Calculated properties

Crystal  Symmetry  System  Functional  Remark  ¹¹B Fermi contact term A_iso [MHz]  Axial part b of the boron-11 hyperfine tensor (where A∥ = a + 2b) [MHz]
BN  F-43m  Fe on B's site, charge -1, spin 2, about D2d symmetry, nucleus: B with 4 N at 1.51 to 1.59 Å, 2.59 Å from the atom with the most spin, mean of 4 alike  r²SCAN on HSE06 geometries  in a test radical the isotropic part was over 25% off the all-electron value  2.76  1.24